Calculations on the CHCHCCCH adsorbate on the Co/Si-terminated CoSi2(110) facet with optB88-vdW//rev-vdW-DF2 (remark: the same calculation in rev-vdW-DF2 missed its lab check; the surface itself rearranges) yield a formation energy ΔE_f with respect to gaseous CH4 and H2 of 5.93 eV. Calculations on Cp adsorbed on Si-terminated MnP-type RhSi(011) (axes b < a < c) precovered with 12.6 Si per nm² (1.58 nm² cell) with optB88-vdW//rev-vdW-DF2 (remark: the same calculation in rev-vdW-DF2 missed its lab check on clean surfaces; the search may have missed a lower arrangement of the layer) yield a formation energy ΔE_f with respect to gaseous CH4 and H2 of 5.06 eV and an adsorption energy relative to that on the clean surface (positive = destabilized) of 0.10 eV. Calculations on CH3CCHCCH2 adsorbed on the Al/Cu-terminated (001) surface of η2-CuAl, indexed with b < c < a with r2SCAN+rVV10//rev-vdW-DF2 (remark: the same calculation in rev-vdW-DF2 missed its lab check) yield a formation energy ΔE_f with respect to gaseous CH4 and H2 of 5.66 eV. With rev-vdW-DF2, we obtain for HCO adsorbed on the (111) face of iridium already covered with 1.9 cyclopentadienyl ligands per square nanometer (1.61 nm² cell) (remark: this method missed its lab check on clean surfaces; the layer has a lower arrangement that the search missed) a ΔE_f (vs. CH4(g), H2O(g), H2(g)) of 1.25 eV. With optB88-vdW//rev-vdW-DF2, we obtain for SiH3SiHSiH3 adsorbed on Br-precovered (7.4 nm⁻²) Si-terminated Mo3Si(110) (1.35 nm² cell) (remark: the same calculation in rev-vdW-DF2 missed its lab check on clean surfaces; the layer rearranges into a higher form than its reference, and a lower one may exist) a formation energy ΔE_f with respect to gaseous SiH4 and H2 of 0.66 eV. Calculations on CHCHO(ads) on Rh(100) with rev-vdW-DF2 (remark: this method missed its lab check) yield a ΔE_f (vs. CH4(g), H2O(g), H2(g)) of 1.76 eV. Calculations on the ring species CH(SiI2)CHCHCHCH adsorbed on HfSi(210) with Si as the outermost layer (b axis shortest, a axis longest) with RPBE//rev-vdW-DF2 (remark: the same calculation in rev-vdW-DF2 missed its lab check) yield an energy of formation from HI(g), SiH4(g), CH4(g) and H2(g) of 4.24 eV. Calculations on Cl at an interstitial site in amorphous In-Ga-Zn oxide (In:Ga:Zn = 1:1:2 at. ratio) (at a site where it rests at charge -1 as a chloride ion, with Cl bonded to Zn at 2.34 Å, Zn at 2.38 Å, Fermi level at the conduction band minimum, against ½Cl2) with HSE06 (relaxed in HSE06) (remark: a learned potential made the glass; not checked against measurements; one site in one model) yield a ΔE_f (charge -1) of -1.68 eV. With r²SCAN, we obtain for an In vacancy near the interface of Al2O3 on In-terminated InP(001) (1.2 Å into the InP from interface 1, the upper cation-terminated (001) face of InP against Al2O3, at a site bonded to 2 O + 2 P, Fermi level at the VBM of InP, against tetragonal In) (remark: one site in one model; the defect moves or rebonds away from this site; a charge may be bound only by the small cell; not checked against measurements) a ΔE_f, charge state +3 of 1.28 eV and a ΔE_f, charge state +2 of 1.67 eV. With rev-vdW-DF2, we obtain for SiH3 adsorbed on a Ni/Si-terminated NiSi(111) slab already carrying 1.3 iPr-amd per nm² (1.54 nm² cell, iPr-amd: N,N'-diisopropylacetamidinate) (remark: this method missed its lab check on clean surfaces) a formation energy ΔE_f with respect to gaseous SiH4 and H2 of -0.75 eV. Calculations on interstitial H near the interface of SiO2 on Si0.5Ge0.5(001) strained to Si (4.0 Å into the Si0.5Ge0.5 from interface 2, bonded to 2 Si at charge +1, bonded to 1 Si at charge -1, Fermi level at the VBM of Si0.5Ge0.5, against H2 molecules) with r²SCAN (remark: one site in one model; its depth differs with its charge; not checked against measurements) yield a ΔE_f, charge state +1 of 1.23 eV. Calculations on CH3O/Ru(0001) with 2.5 acac nm⁻² preadsorbed (1.59 nm² cell, acac: acetylacetonate) with optB88-vdW//rev-vdW-DF2 (remark: the same calculation in rev-vdW-DF2 missed its lab check on clean surfaces) yield a ΔE_f (vs. CH4(g), H2O(g), H2(g)) of 0.31 eV. Calculations on CH2CH2OH adsorbed on Mo(110) precovered with 8.9 Cl per nm² (1.12 nm² cell) with optB88-vdW//rev-vdW-DF2 (remark: the same calculation in rev-vdW-DF2 missed its lab check on clean surfaces; the layer rearranges into a higher form than its reference, and a lower one may exist) yield a ΔE_f (vs. CH4(g), H2O(g), H2(g)) of 2.56 eV and an adsorption energy relative to that on the clean surface (positive = destabilized) of 1.68 eV. With r2SCAN+rVV10//rev-vdW-DF2, we obtain for atomic H adsorbed on Al/Rh-terminated RhAl(110) precovered with 3.0 Cl per nm² (1.01 nm² cell) (remark: the same calculation in rev-vdW-DF2 missed its lab check on clean surfaces) a formation energy w.r.t. H2 gas of -0.68 eV and an adsorption energy relative to that on the clean surface (positive = destabilized) of -0.08 eV. Calculations on (O2)_i in amorphous In–Ga–Zn–O (In:Ga:Zn = 5:1:6) (at a site beside a void where it rests at charge 0 as a triplet O2 molecule, with O bonded to no metal, and O bonded to Zn at 2.32 Å, Fermi level at the conduction band minimum, against O2 gas) with HSE06 (relaxed in HSE06) (remark: a learned potential made the glass; not checked against measurements, and a related check on crystals missed; without dispersion; one site in one model) yield a ΔE_f (charge -1) of 0.53 eV. Calculations on Al(CH3CH(CH2)CH3)2 adsorbed on Al/Cu-terminated θ-CuAl2(101) with optB88-vdW//rev-vdW-DF2 (remark: the same calculation in rev-vdW-DF2 missed its lab check) yield a formation energy (reference species: Al(s), CH4(g), H2(g)) of 3.76 eV. Calculations on an In-vacancy defect near the interface of pseudomorphically strained In0.5Ga0.5As on InP(001) (6.7 Å into the InP from interface 1, at a site bonded to 4 P, Fermi level at the VBM of In0.5Ga0.5As, against tetragonal In) with HISS (remark: one site in one model; the defect moves or rebonds away from this site; a hybrid's energy for a metal is a doubtful reference; not checked against measurements) yield a ΔE_f, charge state +3 of 3.45 eV, a ΔE_f, charge state +2 of 3.85 eV, a ΔE_f, charge state +1 of 3.56 eV and a ΔE_f, charge state 0 of 4.61 eV. With r2SCAN+rVV10//rev-vdW-DF2, we obtain for CH3NC(CH3)N adsorbed on Al-terminated NiAl(100) (remark: the same calculation in rev-vdW-DF2 missed its lab check) a ΔE_f (vs. CH4(g), NH3(g), H2(g)) of 1.27 eV. Calculations on extra O atom at an interstitial site near the amorphous HfO2/amorphous In3GaZn2O8 interface (5.4 Å into the amorphous In3GaZn2O8 from interface 2, bonded to 2 O at charge +2, bonded to 2 In + 1 Zn at charge -2, Fermi level at the VBM of amorphous In3GaZn2O8, against O2 molecules) with r²SCAN (remark: one site in one model; not checked against measurements) yield a ΔE_f, charge state 0 of 1.00 eV. With r²SCAN, we obtain for vacant N site near the junction of Si2N2O with the (001) surface of Si (2.4 Å into the amorphous Si2N2O from interface 1, at a site bonded to 3 Si, Fermi level at the VBM of Si, against N2 molecules) (remark: one site in one model; not checked against measurements) a ΔE_f, charge state 0 of 4.19 eV and a ΔE_f, charge state -1 of 4.77 eV. With r²SCAN, we obtain for the molecular O2 interstitial defect in amorphous GaZnO (Ga/Zn = 5/1) (at a site beside a void where it rests at charge 0 as a triplet O2 molecule, with O bonded to no metal, and O bonded to no metal, Fermi level at the conduction band minimum, against O2 gas) (remark: a learned potential made the glass; not checked against measurements, and a related check on crystals missed; without dispersion; one site in one model) a ΔE_f (charge -1) of -0.66 eV and a ΔE_f (charge -2) of -1.26 eV. With optB88-vdW//rev-vdW-DF2, we obtain for SiHI2 on Me-amd-precovered Co/Si-terminated CoSi(100) (3.2 Me-amd/nm²) (1.56 nm² cell, Me-amd: N,N'-dimethylacetamidinate) (remark: the same calculation in rev-vdW-DF2 missed its lab check on clean surfaces; the layer has a lower arrangement that the search missed) a ΔE_f (vs. HI(g), SiH4(g), H2(g)) of -2.59 eV.